Au, (111) film, about 12 Å thick, with Al for the outermost Au
functional: LDA
DOS within ~0.2 eV of EF: 0.424 states/eV per atom

α-WSi2, (110) face, 11.4 Å film
functional: LDA
DOS within ~0.2 eV of EF: 0.474 states/eV per atom

FeCo2 in Cmcm, no. 63, (001) face, 8.1 Å film
functional: vdW-DF-cx
DOS within ~0.2 eV of EF: 1.081 states/eV per atom
electron spin polarization in an energy window around EF: -50.28 %
highest spin magnetic moment among all atomic sites: 2.705 Bohr magnetons

Ag3Sn, (100) film, about 7 Å thick, with Cu for the outermost Ag
functional: r2SCAN+SOC
DOS within ~0.2 eV of EF: 0.406 states/eV per atom

TiNiSi2, (001) film, about 10 Å thick (on the ordered crystal's own axes), with Ta for the outermost Ti
functional: PW91
DOS within ~0.2 eV of EF: 0.636 states/eV per atom

NiCoPtAl3 in P4mm, no. 99, (110) face, 4.1 Å film
functional: PBE
DOS within ~0.2 eV of EF: 0.851 states/eV per atom

WGeSi, (100) film, about 8 Å thick, with Ta for the outermost Ge
functional: PBE
DOS within ~0.2 eV of EF: 0.686 states/eV per atom

Pt2Pd3, (100) film, about 8 Å thick ({211} on the underlying cubic axes), with Ru for the outermost Pd
functional: PBEsol
DOS within ~0.2 eV of EF: 1.615 states/eV per atom
electron spin polarization in an energy window around EF: -9.71 %
highest spin magnetic moment among all atomic sites: 1.002 Bohr magnetons

HfMoN2 in P-6m2, no. 187
functional: PBEsol
DOS within ~0.2 eV of EF: 0.614 states/eV per atom
Fermi-surface average of vF: 2.893 10⁵ m/s

TiRe in Cmmm, no. 65
functional: PBE
DOS within ~0.2 eV of EF: 0.997 states/eV per atom
Fermi-surface average of vF: 4.462 10⁵ m/s

Zr, (0001) film, about 13 Å thick, with Ti for the outermost Zr
functional: PBEsol
DOS within ~0.2 eV of EF: 1.362 states/eV per atom
electron spin polarization in an energy window around EF: 5.45 %
highest spin magnetic moment among all atomic sites: 0.557 Bohr magnetons

CoPdGe in P4/nmm, no. 129, (100) face, 3.6 Å film
functional: r2SCAN
DOS within ~0.2 eV of EF: 0.652 states/eV per atom
electron spin polarization in an energy window around EF: -31.82 %
highest spin magnetic moment among all atomic sites: 1.753 Bohr magnetons

Ni2GeSi in Pmc2_1, no. 26, (010) face, 11.5 Å film
functional: PBE
DOS within ~0.2 eV of EF: 0.503 states/eV per atom

Ca2N in R-3m, no. 166, (11-20) face, 9.0 Å film
functional: PBE
DOS within ~0.2 eV of EF: 0.344 states/eV per atom

PtPdSi in I-4m2, no. 119, (100) face, 10.1 Å film
functional: vdW-DF-cx
DOS within ~0.2 eV of EF: 0.363 states/eV per atom

CrB-type SrSi in Cmcm, (001) surface, 12.2 Å film
functional: PBE
remark: doubtful
DOS within ~0.2 eV of EF: 0.239 states/eV per atom